Q: What does vdW-DF-cx give for Fe2RuNi (R-3m)?
A: The computed band-gap energy is 0.0 eV.